First-principles data

| Crystal | System | Theory | Remark | Quadrupole coupling C_Q of ¹⁷O [MHz] |
|---|---|---|---|---|
| underdense amorphous InGaZnO4 of density 5.24 g/cm³ | O atom (bonded to 1 Ga and 3 Zn; 2.95 Å from the defect) at interstitial H (charge +1; as a hydroxyl; nearest metals Ga at 2.5 Å, Zn at 2.7 Å, In at 2.9 Å, Ga at 3.0 Å and In at 3.0 Å) | LAK on r2SCAN geometries | such values missed their lab check; a learned potential made the glass | -3.26 |